Compound, Space group, System, Functional, Calculated lowest direct bandgap [eV], measured
ThCdNa2Te4, P2/m, -, DSH, 1.815, -
AgHS, Aem2, -, rVV10, 2.189, -
CdAg2GeS4, I-42m, -, B3LYP, 1.944, "CdAg2GeS4 (orthorhombic, Pna2_1, Pna21): band gap 2.32 eV"
BiMgSbF8, Cm, -, HSE06+D3(BJ), 6.046, -
Cr2AgScO8, I-4m2, at 7.5 GPa, M06, 2.467, -
geikielite (magnesium titanate), -, -2.4% uniaxial strain along [1-100], PBEsol, 3.598, "unstrained MgTiO3 (geikielite, R-3): band gap 3.7 eV"
InPS3Se, P1, "+3% uniaxial strain along [001], other dimensions held", HSE06, 3.319, -
Ga7As5Sb2, I-4m2, on the lattice of Al7As5Sb2, HSE06, 0.803, -